With r2SCAN+rVV10 with HSE06 band edges, we obtain for Cu on Ga's site in GaAlSb2 (P-4m2) (an ordered alloy, in the growth that favours it most, with chemical potentials relative to the elements of -0.11 eV for Cu and -0.41 eV for Ga) (remark: not checked against measurements) a charge-state -1 formation energy (E_F at the VB maximum) of 1.90 eV, a charge-state -2 formation energy (E_F at the VB maximum) of 2.30 eV and an energy of defect formation with the Fermi level at the gap centre of 1.20 eV.
With r2SCAN+rVV10, we obtain for the etch step *HfF + HF(g) → *HfF-F + H (on 1 O), where F is shared with Hf (HF splitting its H-F bond; once the site has reacted with 1 HF) on clean m-HfO2(-111) (A = 1.31 nm² per surface cell) (remark: not checked against measurements; a higher saddle may lie on the way; the saddle covers only a later part of the step; the saddle covers only part of the step) a reverse activation barrier, E_a,rev of 0.05 eV.
Calculations on the etch step *MoF5 + *F → MoF6(g) (the Mo is an adatom, and takes F from the terrace) on Mo(110) with a terrace F coverage of 8.0 nm⁻² (A = 1.12 nm² per surface cell) with transition-state theory on rev-vdW-DF2//r2SCAN+rVV10 (remark: not checked against measurements; a higher saddle may lie on the way; a lower path may exist; the products lie above the transition state; the saddle may be that of another motion) yield a log10 of the rate constant of the barrier-crossing step at 25 °C, with k in s⁻¹ of -7.6, a log10 of the rate constant of the barrier-crossing step at 250 °C, with k in s⁻¹ of 0.8 and a log10 of the rate constant of the barrier-crossing step at 600 °C, with k in s⁻¹ of 5.3.
Calculations on the reaction SiH2Br2* → SiH2Br* + Br* on Si/Ti-terminated C54-TiSi2(131) (axes a < b < c) with rev-vdW-DF2 (remark: not checked against measurements; an adsorbate has partly split) yield a ΔE_rxn (species adsorbed separately) of -1.08 eV.
Calculations on a Ti atom (bonded to 4 Br, and to O of the surface) of intact adsorbed TiBr4 on α-cristobalite SiO2(101) with 2.4 OSiMe3 and 2.4 OH per nm² (coverage 0.61 per nm²) with r2SCAN ΔSCF on r2SCAN+rVV10 geometries (remark: not checked against measurements; one of several forms of this termination; less sure for a transition metal in a compound) yield an initial-state component of the Ti 2p3/2 binding energy shift with respect to Ti coordinated by 4 Br atoms in gaseous TiBr4 of -0.47 eV.
Calculations on the etch step (*Si)(*SiH)2Si• + CHF3(g) → (*Si)(*SiH)2SiF + CHF2(g) (the dangling bond taking F from CHF3) on Si(110) with a single hydrogen atom chemisorbed on each first-layer silicon atom (1.25 nm² slab model) with r2SCAN+rVV10 (remark: its k-points omit Γ, so the gap may be too wide) yield a highest occupied orbital energy of the initial slab on the absolute vacuum scale of -5.07 eV, a vacuum-referenced lowest unoccupied eigenvalue of the slab prior to the step of -3.87 eV and a highest occupied energy level of the slab relative to vacuum after the reaction step and removal of any gaseous product of -5.45 eV.
Calculations on the complex formed by substitutional boron on the gallium site and substitutional tellurium on the arsenic site in zinc-blende GaAs (charge +1, C3v symmetry, local vibrational mode: the highest of 2, 2-fold degenerate) with HSE06 at r2SCAN's lattice yield a harmonic vibrational frequency (64-site supercell, single k-point) of 550 cm-1.
Calculations on gaseous GeH4 (name: germane) with binary-encounter-Bethe (BEB) theory on G0W0 levels//ωB97X-D3(BJ) (remark: not checked against measurements) yield a total EI cross section (200 eV) of 3.52 Å², a total EI cross section (500 eV) of 1.93 Å² and a total EI cross section (1000 eV) of 1.14 Å².
With optB88-vdW on rev-vdW-DF2 geometries, we obtain for an ordered monolayer of the carboxylic acid C7H6O2 (R-COOH → RCOO* + ½ H2, R = phenyl) on clean Ta(110) (molecules packed at 4.35 per nm², 2 to a cell) (remark: not checked against measurements; a carboxylate has bent over, and binds through its carbon too) a grafting energy per molecule from the vapour onto the ungrafted surface (favourable when negative) of -3.75 eV.
With LAK ΔSCF on r2SCAN geometries, we obtain for a Zn atom (with a share of the trapped electrons; neighbours O at 2.03, 2.04 and 2.13 Å; nearest metal Zn at 2.61 Å; 2.01 Å from the defect) at an O vacancy holding one H (charge -1; as H on metal; the missing O was bonded to 4 Zn; nearest metals Zn at 1.9 Å, Zn at 2.0 Å, Zn at 2.1 Å, Zn at 2.2 Å and Zn at 3.4 Å) in amorphous GaZnO_x (Ga/Zn = 1/5) (remark: not checked against measurements; a learned potential made the glass; it may ionize in a larger cell; metals trap two of the electrons, and in HSE06 such forms are almost never as stable as charge +1; without the cell's charged background, about 0.2 eV higher per unit of positive charge) a Zn 2p chemical shift in binding energy, referenced to the average of all Zn sites in the defect-free film of -0.44 eV.
Calculations on interstitial Ag in MgAl2O4 spinel (Fd-3m) with r²SCAN (remark: the spin is unsure; a lower state may be missing) yield a local magnetic moment on the Ag atom in charge state +3, within its PAW sphere of 0.74 μ_B and a local magnetic moment on the Ag atom in charge state +2, within its PAW sphere of 0.41 μ_B.
With r2SCAN+rVV10, we obtain for the reaction SnH3* + H* → SnH2* + H2(g) (elimination from an adsorbed fragment; the group's H leaves with the other site's H) at the two atoms of one dimer (Ge-SnH3 and Ge-H) on otherwise hydrogen-terminated Ge(001) 2x1 surface (lateral cell area of 2.56 nm²) (remark: not checked against measurements) an E_a of 1.64 eV.
With RPBE at r2SCAN's lattice, we obtain for the complex formed by substitutional aluminum on the yttrium site and substitutional fluorine on the oxygen site in cubic Y2O3 (Ia-3, #206) (charge 0, C1 symmetry, local vibrational mode: the 2nd highest of 2, mostly of atoms other than the defect's Al and F) (remark: its lab check passed, but had no case like this; may lie within the host's longitudinal optical band) a harmonic wavenumber of 625 cm-1.
Calculations on a single C adatom on bare InP(110) with GGA-PBEsol (remark: not checked against measurements; the adatom is metastable, as it's lower once it enters or rearranges the surface) yield a ΔE_ads from the free atom (negative = exothermic) of -5.046 eV.
Calculations on tantalum interstitial in amorphous Cu50Zr50 (seeded in the largest open-volume sites and relaxed, site-averaged) with RPBE on r2SCAN geometries (remark: the same calculation in r2SCAN missed its lab check; a learned potential made the glass; single hops understate the barrier to diffusion) yield a minimum single-hop barrier of 0.84 eV.
With r2SCAN with half a core hole, we obtain for an O atom (neighbours Ga at 1.79 Å (which has 4 O), Ga at 1.85 Å (5 O), Zn at 1.98 Å (4 O)) in amorphous InGaZnO4 with a low mass density of 5.53 g cm⁻³ (quenched sample no. 8, free of defects, convolved with a 1 eV broadening function, energies calibrated on the observed peak of ZnO) (remark: such values missed their lab check; a learned potential made the glass) an O K-edge onset energy (σ = 0.25 Mb) of 532.88 eV, a centroid energy of the O K-edge absorption spectrum between 528 and 548 eV of 539.32 eV, an energy of the 1st of 2 peaks in the oxygen K-edge X-ray absorption spectrum of 537.1 eV and an absorption peak position E_peak at the O K edge (peak 2 of 2) of 544.0 eV.
Calculations on an O atom (bonded to 1 In and 2 Ga; 2.96 Å from the defect) at interstitial H (charge +1; as a hydroxyl; nearest metals Ga at 2.4 Å, In at 2.6 Å, Ga at 2.7 Å, In at 2.7 Å and Ga at 2.8 Å) in amorphous InGaO_x (In/Ga = 2/1) with LAK on r2SCAN geometries (remark: such values missed their lab check; a learned potential made the glass) yield a C_Q(¹⁷O) of 4.98 MHz.
Calculations on the band of the C-H stretch of CH3 bonded to N (the 6th highest in wavenumber of 6 such; one mode per cell) at the reacting site after the step Hf(NMe2)4 → Hf(NMe2)3* + NMe2* on bare (10-10) facet of AlN (A_cell = 0.9 nm²) with rev-vdW-DF2 (remark: the product may have lower forms) yield a harmonic wavenumber of 2470 cm-1.
Calculations on Al(CH3)2Cl* dissociating to Al(CH3)2* + Cl* on Al/Ni-terminated NiAl(110) at 2.4 acac/nm² (1.64 nm² cell, acac: acetylacetonate) with RPBE//rev-vdW-DF2 (remark: the saddle has no imaginary mode on a rigid slab; the reactant is unbound in this method, so this means little) yield a reaction barrier measured from the adsorbed reactant of 0.03 eV.
With harmonic transition-state theory on optB88-vdW//rev-vdW-DF2, we obtain for the reaction Ni(iPr-dad)2* → Ni(iPr-dad)* + iPr-dad* on Al-terminated Ni2Al3(10-11) (iPr-dad: 1,4-diisopropyl-1,4-diazabutadiene) (remark: the same calculation in rev-vdW-DF2 missed its lab check on barriers; the surface itself rearranges; the path may rise further; only an estimate, as no saddle converged) a base-10 logarithm of the per-site reverse rate constant in s⁻¹ at 300 °C and unit coverages of -32.4.
With HSE, we obtain for interstitial O atom in the vicinity of the a-La2O3/a-SiO2 interface (5.3 Å from interface 1 in a-La2O3, coordinated by 3 La and 1 O in the +2 charge state and by 4 La in the -2 charge state) (remark: one site in one model; includes a wider rearrangement of the stack; this method missed its lab check) an effective correlation energy U for defect charge q = 0 of 1.42 eV.
With CCSD(T)//ωB97X-D3(BJ), we obtain for TaF5 + PH3 → Ta(PH2)F4 + HF (gas-phase protonolysis) (remark: the same calculation in ωB97M-V missed its lab check on transition metals' reaction enthalpies) a Δ_rH(298 K) of 129.5 kJ mol⁻¹.
With PBEsol on rescaled r2SCAN geometries, we obtain for a free-standing 1.43 nm thick (001) film of Ru2Al3 (I4/mmm) (10 atomic layers, both faces Al-terminated and cut 1.26 Å above the next Ru layer) (remark: this method missed its lab check on elements' work functions) an electron work function of 3.35 eV.
With PBEsol + harmonic transition-state theory on rescaled r2SCAN geometries and vibrations, we obtain for Ar_i diffusion in IrSi (Pnma, #62) (Ar kicks out Si and occupies its site during migration, slowest axis ∥ [001]) (remark: not checked against measurements; the small cell strains the interstitial, raising its energy; the small cell strains the saddle, raising its energy; one saddle of the network is mostly a move of host atoms, with an assumed prefactor; a lower path may have been missed; most of the impurity would be trapped at vacancies, so a measured diffusivity would be lower) a log10 diffusivity (m²/s, T = 100 °C) of -46.8, a log10 diffusivity (m²/s, T = 400 °C) of -28.7, a log10 diffusivity (m²/s, T = 800 °C) of -20.3, an apparent activation energy of the diffusion coefficient at 400 °C of 3.02 eV and a log10 D_0 (D_0 in m²/s, T = 400 °C) of -6.1.